First-principles data

Q: What does r²SCAN give for an O atom (bonded to 1 In and 2 Ga; 3.82 Å from the defect) at an O vacancy holding one H (charge -1; as H on metal; the missing O was bonded to 1 Ga and 2 Zn; nearest metals Zn at 1.8 Å, Zn at 2.5 Å, Ga at 2.7 Å, Zn at 3.4 Å and Ga at 3.8 Å) in InGaZnO4 (amorphous, low density, 5.53 g/cm³) (remark: such values missed their lab check; a learned potential made the glass; metals trap two of the electrons, and in HSE06 such forms are almost never as stable as charge +1)?
A: The ¹⁷O quadrupole coupling constant (C_Q) is 5.25 MHz and the electric field gradient asymmetry parameter is 0.34.

Q: What does LAK on r2SCAN geometries give for an O atom (bonded to 1 Ga and 2 Zn; 2.76 Å from the defect) at an O vacancy holding one H (charge +1; as H on metal; the missing O was bonded to 1 In, 1 Ga and 1 Zn; nearest metals Zn at 1.8 Å, In at 2.2 Å, Ga at 2.7 Å, Zn at 3.3 Å and Zn at 3.7 Å) in amorphous In-Ga-Zn-O (In:Ga:Zn = 1:3:2) (remark: such values missed their lab check; a learned potential made the glass)?
A: The ¹⁷O quadrupole coupling constant (C_Q) is 3.85 MHz.

Task: estimate the r²SCAN result for an O atom (bonded to 3 In and 1 Zn; 3.47 Å from the defect) at interstitial H (charge +1; as a hydroxyl; nearest metals Zn at 2.4 Å, In at 2.7 Å, In at 2.9 Å, In at 2.9 Å and In at 2.9 Å) in amorphous In-Ga-Zn oxide (In:Ga:Zn = 5:1:3) (remark: such values missed their lab check; a learned potential made the glass; includes a lasting rearrangement of the glass).
Answer: ¹⁷O quadrupole coupling constant (C_Q) -2.38 MHz and electric field gradient asymmetry parameter 0.79

Q: What does HSE06 on r2SCAN geometries give for an O atom (bonded to 1 In and 3 Zn; 2.98 Å from the defect) at an O vacancy (charge 0; the missing O was bonded to 1 In, 1 Ga and 1 Zn; nearest metals Ga at 1.6 Å, Zn at 1.6 Å, In at 2.0 Å, In at 3.5 Å and Ga at 3.6 Å) in amorphous In-Ga-Zn-O (In:Ga:Zn = 2:1:2) (remark: such values missed their lab check; a learned potential made the glass; the sign means little, as η is near 1)?
A: The ¹⁷O quadrupole coupling constant (C_Q) is -3.66 MHz.

Q: What does LAK on r2SCAN geometries give for an O atom (bonded to 2 In and 2 Zn; 2.62 Å from the defect) at an O vacancy holding one H (charge +1; as H on metal; the missing O was bonded to 1 In, 1 Ga and 2 Zn; nearest metals In at 1.9 Å, Zn at 2.0 Å, Zn at 2.1 Å, Ga at 2.2 Å and Ga at 3.6 Å) in amorphous In-Ga-Zn oxide (In:Ga:Zn = 2:1:1) (remark: such values missed their lab check; a learned potential made the glass)?
A: The ¹⁷O quadrupole coupling constant (C_Q) is -2.19 MHz.

Task: estimate the LAK on r2SCAN geometries result for an O atom (bonded to 2 In and 2 Zn; 3.44 Å from the defect) at an O vacancy (charge 0; the missing O was bonded to 1 In, 1 Ga and 1 Zn; nearest metals In at 1.4 Å, Zn at 1.9 Å, Zn at 2.7 Å, Ga at 3.1 Å and In at 3.4 Å) in amorphous In-Ga-Zn-O (In:Ga:Zn = 4:2:3) (remark: such values missed their lab check; a learned potential made the glass).
Answer: ¹⁷O quadrupole coupling constant (C_Q) 1.29 MHz

Q: What does LAK on r2SCAN geometries give for an O atom (bonded to 1 Ga and 3 Zn; 3.96 Å from the defect) at interstitial H (charge -1; as a hydroxyl; nearest metals Zn at 2.4 Å, Zn at 2.5 Å, Ga at 2.5 Å, Ga at 2.8 Å and In at 3.2 Å) in amorphous In-Ga-Zn-O (In:Ga:Zn = 1:1:4) (remark: such values missed their lab check; a learned potential made the glass; it may ionize in a larger cell; metals trap two of the electrons, and in HSE06 such forms are almost never as stable as charge +1; includes a lasting rearrangement of the glass)?
A: The ¹⁷O quadrupole coupling constant (C_Q) is -1.88 MHz.

Q: What does r²SCAN give for an O atom (bonded to 2 In, 1 Ga and 1 Zn at 1.84 to 2.35 Å) in amorphous In-Ga-Zn-O (In:Ga:Zn = 1:1:2) (melt-quench model no. 3, without defects) (remark: such values missed their lab check; a learned potential made the glass)?
A: The ¹⁷O quadrupole coupling constant (C_Q) is -2.76 MHz and the electric field gradient asymmetry parameter is 0.16.

Q: What does HSE06 on r2SCAN geometries give for an O atom (neighbours Zn at 1.82 Å (which has 4 O), Zn at 1.89 Å (4 O), Zn at 1.91 Å (4 O); 2.63 Å from the defect) at an O vacancy (charge +2; the missing O was bonded to 1 Ga and 2 Zn; nearest metals Zn at 1.9 Å, Ga at 2.4 Å, Zn at 2.5 Å, Ga at 2.8 Å and Zn at 3.6 Å) in amorphous In-Ga-Zn oxide (In:Ga:Zn = 1:3:6) (remark: such values missed their lab check; a learned potential made the glass)?
A: The ¹⁷O quadrupole coupling constant (C_Q) is 4.76 MHz and the electric field gradient asymmetry parameter is 0.10.

Task: estimate the r²SCAN result for an O atom (bonded to 1 In, 2 Ga and 1 Zn; to 1 In and 2 Ga without the defect; 3.43 Å from the defect) at interstitial H (charge +1; as a hydroxyl; nearest metals Zn at 2.5 Å, Zn at 2.7 Å, Ga at 2.8 Å, In at 2.8 Å and In at 2.9 Å) in amorphous In-Ga-Zn oxide (In:Ga:Zn = 2:2:1) (remark: such values missed their lab check; a learned potential made the glass).
Answer: ¹⁷O quadrupole coupling constant (C_Q) 3.50 MHz and electric field gradient asymmetry parameter 0.83

Q: What does r²SCAN give for an O atom (bonded to 2 In and 1 Ga at 1.82 to 2.13 Å) in amorphous In-Ga-Zn-O (In:Ga:Zn = 3:1:1) (melt-quench model no. 4, without defects) (remark: such values missed their lab check; a learned potential made the glass)?
A: The ¹⁷O quadrupole coupling constant (C_Q) is 5.16 MHz and the electric field gradient asymmetry parameter is 0.31.

Task: estimate the r²SCAN result for an O atom (bonded to 4 Zn; 3.45 Å from the defect) at an O vacancy (charge +2; the missing O was bonded to 4 Zn; nearest metals Zn at 2.3 Å, Zn at 2.7 Å, Zn at 2.8 Å, Zn at 3.4 Å and Zn at 3.7 Å) in amorphous Ga-Zn oxide (Ga:Zn = 1:5) (remark: such values missed their lab check; a learned potential made the glass; the sign means little, as η is near 1).
Answer: ¹⁷O quadrupole coupling constant (C_Q) -2.01 MHz and electric field gradient asymmetry parameter 0.93

Task: estimate the HSE06 on r2SCAN geometries result for an O atom (bonded to 1 In and 2 Ga at 1.87 to 2.29 Å) in amorphous In-Ga oxide (In:Ga = 1:1) (defect-free, quenched sample 3) (remark: such values missed their lab check; a learned potential made the glass).
Answer: ¹⁷O quadrupole coupling constant (C_Q) 5.67 MHz

Q: What does r²SCAN give for an O atom (bonded to 1 In and 3 Zn; 3.35 Å from the defect) at interstitial H (charge +1; as a hydroxyl; nearest metals Zn at 2.3 Å, In at 2.3 Å, Zn at 2.4 Å, Ga at 2.7 Å and Zn at 3.0 Å) in amorphous In-Ga-Zn-O (In:Ga:Zn = 2:1:3) (remark: such values missed their lab check; a learned potential made the glass)?
A: The ¹⁷O quadrupole coupling constant (C_Q) is -1.57 MHz and the electric field gradient asymmetry parameter is 0.31.

Task: estimate the LAK on r2SCAN geometries result for an O atom (bonded to 2 In and 1 Zn; 3.04 Å from the defect) at interstitial H (charge -1; as H on metal; nearest metals In at 1.7 Å, In at 2.2 Å, Zn at 2.3 Å, Zn at 3.4 Å and In at 3.5 Å) in amorphous In-Ga-Zn-O (In:Ga:Zn = 10:1:1) (remark: such values missed their lab check; a learned potential made the glass; usually not the lowest form at this charge; includes a lasting rearrangement of the glass).
Answer: ¹⁷O quadrupole coupling constant (C_Q) 4.24 MHz

Task: estimate the r²SCAN result for an O atom (bonded to 2 In and 1 Ga; to 3 In and 1 Ga without the defect; 3.12 Å from the defect) at an O vacancy (charge 0; the missing O was bonded to 3 In and 1 Ga; nearest metals In at 1.4 Å, Ga at 2.1 Å, In at 2.3 Å, In at 2.6 Å and Zn at 3.3 Å) in amorphous In-Ga-Zn-O (In:Ga:Zn = 3:2:1) (remark: such values missed their lab check; a learned potential made the glass; it may ionize in a larger cell).
Answer: ¹⁷O quadrupole coupling constant (C_Q) 3.22 MHz and electric field gradient asymmetry parameter 0.78